Computed values

We ran r2SCAN shifted to the HSE06 gap on Dy4GaSbS9 (space group No. 41) and found that its n∞ is 2.66, its high-frequency relative permittivity is 7.05, its refractive index at 589 nm is 2.84, its double refraction at long wavelengths is 0.120, its birefringence value (Δn) at λ = 589 nm is 0.159 and its Abbe number (νd) is 11. When Mg2CuAuAs2 (space group No. 6) is calculated with DFT-r2SCAN, the 11 component of the elastic stiffness tensor in Voigt notation is 132 GPa, the 12 component of the elastic stiffness tensor in Voigt notation is 68.1 GPa, the 13 component of the elastic stiffness tensor in Voigt notation is 56.3 GPa, the 22 component of the elastic stiffness tensor in Voigt notation is 130 GPa, the 23 component of the elastic stiffness tensor in Voigt notation is 56.1 GPa and the 33 component of the elastic stiffness tensor in Voigt notation is 148 GPa. When KRuTeO6 (space group P312) is calculated with DFT-r2SCAN, the m*_DOS (electrons) is 6.8 m₀, the Nc at 300 K is 4.5e+20 cm^-3, the ΔE to next CB (same spin) is 0.45 eV, the mh* is 11 m₀, the mdh* is 11 m₀ and the effective density of states at the valence band edge at 300 K is 8.8e+20 cm^-3. When ZrPtGa5 (space group P4/mmm) is calculated with DFT-r2SCAN, the mean atomic volume is 17.3 Å³ per atom.